{"formula": "ZnGa3", "sg": "Pm-3m, cubic", "xc": "DFT (r2SCAN)", "number of electrons in occupied 3d states per Zn atom": 10, "Zn 3d-band center vs. E_F (occupied states) [eV]": -7.76, "number of electrons in occupied 4s states per Ga atom": 1.3, "Ga 4s-band center vs. E_F (occupied states) [eV]": -5.55, "number of electrons in occupied 4p states per Ga atom": 2.1, "Ga 4p-band center vs. E_F (occupied states) [eV]": -4.48}
{"formula": "Ba2Ag4InGe3", "sg": "P-4m2, tetragonal", "xc": "DFT (r2SCAN)", "number of electrons in occupied 5p states per Ba atom": 6.0, "Ba 5p-band center vs. E_F (occupied states) [eV]": -13.41, "number of electrons in occupied 4d states per Ag atom": 9.8, "Ag 4d-band center vs. E_F (occupied states) [eV]": -4.97, "number of electrons in occupied 5s states per In atom": 1.4, "In 5s-band center vs. E_F (occupied states) [eV]": -5.29}
{"formula": "ordered Cs2.5Rb0.5Bi", "sg": "P-6m2, hexagonal", "xc": "r²SCAN+rVV10", "number of electrons in occupied 6p states per Bi atom": 4.7, "centroid of the occupied Bi 6p PDOS (E_VBM = 0) [eV]": -0.45}
{"formula": "ordered W0.5Mo0.5", "sg": "P4/nmm, tetragonal", "xc": "DFT (r2SCAN)", "number of electrons in occupied 5d states per W atom": 4.9, "W 5d-band center vs. E_F (occupied states) [eV]": -3.17, "number of electrons in occupied 4d states per Mo atom": 5.2, "Mo 4d-band center vs. E_F (occupied states) [eV]": -3.05}
{"formula": "SrAgZn2Ge", "sg": "Imm2, orthorhombic", "xc": "DFT (r2SCAN)", "number of electrons in occupied 4p states per Ge atom": 4.0, "Ge 4p-band center vs. E_F (occupied states) [eV]": -2.40}
{"formula": "ScZrInGa", "sg": "P4mm, tetragonal", "xc": "DFT (r2SCAN)", "number of electrons in occupied 5p states per In atom": 2.3, "In 5p-band center vs. E_F (occupied states) [eV]": -2.74, "number of electrons in occupied 4s states per Ga atom": 1.1, "Ga 4s-band center vs. E_F (occupied states) [eV]": -6.62, "number of electrons in occupied 4p states per Ga atom": 2.3, "Ga 4p-band center vs. E_F (occupied states) [eV]": -2.58}
{"formula": "HfZrTiPd4As4", "sg": "Pm", "xc": "DFT (r2SCAN)", "number of electrons in occupied 4d states per Pd atom": 9.2, "Pd 4d-band center vs. E_F (occupied states) [eV]": -3.76, "number of electrons in occupied 4s states per As atom": 1.6, "As 4s-band center vs. E_F (occupied states) [eV]": -12.00, "number of electrons in occupied 4p states per As atom": 3.7, "As 4p-band center vs. E_F (occupied states) [eV]": -4.11}
{"formula": "K2NpSnO6", "sg": "Fm-3m, cubic", "xc": "r²SCAN+U", "number of electrons in occupied 5s states per Sn atom": 0.7, "centroid of the occupied Sn 5s PDOS (E_VBM = 0) [eV]": -6.42, "number of electrons in occupied 5p states per Sn atom": 0.9, "centroid of the occupied Sn 5p PDOS (E_VBM = 0) [eV]": -3.62, "number of electrons in occupied 2p states per O atom": 4.8, "centroid of the occupied O 2p PDOS (E_VBM = 0) [eV]": -1.80}
{"formula": "TaCrAlC", "sg": "P6_3mc, hexagonal", "xc": "DFT (r2SCAN)", "number of electrons in occupied 2p states per C atom": 3.3, "C 2p-band center vs. E_F (occupied states) [eV]": -4.78}
{"formula": "TlAs3O8", "sg": "P-3, trigonal", "xc": "DFT (r2SCAN)", "number of electrons in occupied 4p states per As atom": 1.2, "centroid of the occupied As 4p PDOS (E_VBM = 0) [eV]": -6.20, "number of electrons in occupied 2p states per O atom": 4.9, "centroid of the occupied O 2p PDOS (E_VBM = 0) [eV]": -3.19}
{"formula": "CoRu5Ga6", "sg": "Immm", "xc": "DFT (r2SCAN)", "number of electrons in occupied 4p states per Ga atom": 2.0, "Ga 4p-band center vs. E_F (occupied states) [eV]": -4.05}
{"formula": "SrPd7Sb2P2", "sg": "C2/m, monoclinic", "xc": "DFT (r2SCAN)", "number of electrons in occupied 3p states per P atom": 3.8, "P 3p-band center vs. E_F (occupied states) [eV]": -4.31}
{"formula": "Mg2Ir3Zn3", "sg": "Amm2, orthorhombic", "xc": "DFT (r2SCAN)", "number of electrons in occupied 5d states per Ir atom": 8.6, "Ir 5d-band center vs. E_F (occupied states) [eV]": -2.07, "number of electrons in occupied 3d states per Zn atom": 10, "Zn 3d-band center vs. E_F (occupied states) [eV]": -6.92}
{"formula": "ordered SrAg2Ga1.5Al0.5", "sg": "P-4m2, tetragonal", "xc": "DFT (r2SCAN)", "number of electrons in occupied 4d states per Ag atom": 9.7, "Ag 4d-band center vs. E_F (occupied states) [eV]": -5.30, "number of electrons in occupied 4s states per Ga atom": 1.5, "Ga 4s-band center vs. E_F (occupied states) [eV]": -6.24, "number of electrons in occupied 4p states per Ga atom": 2.7, "Ga 4p-band center vs. E_F (occupied states) [eV]": -2.28}
{"formula": "BaMg3TiN4", "sg": "Cm, monoclinic", "xc": "DFT (r2SCAN)", "number of electrons in occupied 5p states per Ba atom": 5.9, "centroid of the occupied Ba 5p PDOS (E_VBM = 0) [eV]": -11.88, "number of electrons in occupied 3d states per Ti atom": 2.4, "centroid of the occupied Ti 3d PDOS (E_VBM = 0) [eV]": -2.37, "number of electrons in occupied 2p states per N atom": 4.7, "centroid of the occupied N 2p PDOS (E_VBM = 0) [eV]": -1.70}
{"formula": "C16H16ClNO2S", "sg": "P-1, triclinic", "xc": "r²SCAN+rVV10", "number of electrons in occupied 2p states per C atom": 2.9, "centroid of the occupied C 2p PDOS (E_VBM = 0) [eV]": -5.00, "number of electrons in occupied 1s states per H atom": 0.7, "centroid of the occupied H 1s PDOS (E_VBM = 0) [eV]": -5.81, "number of electrons in occupied 2p states per O atom": 4.8, "centroid of the occupied O 2p PDOS (E_VBM = 0) [eV]": -3.60}